Na2InAlSn4 in P21
functional: DFT-r2SCAN
magnetic moment: 0.00 μB/atom

MoNbO5 in Cm, No. 8
functional: r²SCAN+U
formation energy: -2.46 eV/atom

CaRh2Sb2 in P4/nmm
functional: DFT-r2SCAN
remark: the magnetic order is undecided
largest atomic moment: 0.26 μB
magnetisation: 0.00 T
size of the spin polarisation at Fermi level: 0.00 %
lead of parallel spins over the best other order: -0.7 meV per magnetic atom

As31B31GeSi in R3m, No. 160, temperature: 300
functional: Boltzmann equation in PET-MAD, on a structure that the potential relaxed and DFT didn't
mean lattice thermal conductivity at 300 K by the Boltzmann equation in a learned potential: 316.11 W/(m K)
lattice thermal conductivity in its best direction at 300 K by the Boltzmann equation in a learned potential: 368.06 W/(m K)
lattice thermal conductivity in its worst direction at 300 K by the Boltzmann equation in a learned potential: 290.14 W/(m K)
ratio of the best direction's lattice thermal conductivity to the worst's at 300 K by the Boltzmann equation in a learned potential: 1.27
mean lattice thermal conductivity with one isotope of each element at 300 K by the Boltzmann equation in a learned potential: 371.03 W/(m K)
mean width of the phonons, as a share of their frequency, at 300 K by the Boltzmann equation in a learned potential: 0.04 %

Cu2Ti3O8 in C2/m
functional: r²SCAN+U
remark: without scattering by spins
lattice thermal conductivity along a at 300 K by the Boltzmann equation in r2SCAN+U: 3.02 W/(m K)
lattice thermal conductivity along b at 300 K by the Boltzmann equation in r2SCAN+U: 4.15 W/(m K)
lattice thermal conductivity along c at 300 K by the Boltzmann equation in r2SCAN+U: 3.80 W/(m K)
lattice thermal conductivity in its best direction at 300 K by the Boltzmann equation in r2SCAN+U: 4.15 W/(m K)
mean lattice thermal conductivity with one isotope of each element at 300 K by the Boltzmann equation in r2SCAN+U: 3.70 W/(m K)

Cu2HgTe4Ti in P-42m, No. 111, temperature: 300
functional: Boltzmann equation in PET-MAD, on a structure that the potential relaxed and DFT didn't
share of the lattice thermal conductivity that is tunnelling between modes at 300 K by the Boltzmann equation in a learned potential: 3.54 %
share of the heat-carrying phonons' scattering that is by four-phonon collisions at 300 K by the Boltzmann equation in a learned potential: 22.5 %
free path beyond which half of the heat is carried at 300 K by the Boltzmann equation in a learned potential: 46.5 nm
lattice thermal conductivity along a at 300 K by the Boltzmann equation in a learned potential: 1.41 W/(m K)
lattice thermal conductivity along b at 300 K by the Boltzmann equation in a learned potential: 1.41 W/(m K)
lattice thermal conductivity along c at 300 K by the Boltzmann equation in a learned potential: 1.20 W/(m K)

Cl4H2SZn4 in I-4, No. 82
functional: DFT-HSE06
magnetic moment: 0.00 μB/atom

rhombohedral lead metaniobate in R3m, No. 160
functional: r²SCANh
theoretical band gap: 3.93 eV

GeLi3Pt4 in R-3m, No. 166
functional: DFT-r2SCAN
volume: 13.0 Å³/atom

AgScS2 in R3m
functional: r²SCAN+rVV10
shear modulus: 19 GPa
Young's modulus: 53 GPa

Ag2MoO4 in Fd-3m, temperature: 900, bands: hse06, carriers: electrons, doping: 19
functional: strained cells' stresses (r²SCAN)
longitudinal modulus, as AMSET was given it: 99 GPa

F3Nb2O3 in I2_13, No. 199
functional: r²SCAN+rVV10, from the Fermi surface
mean plasma frequency: 2.25 eV